Simulation summary

- Fe2B3 (Cmcm, No. 63): r2SCAN+rVV10 net moment 0.80 μB/atom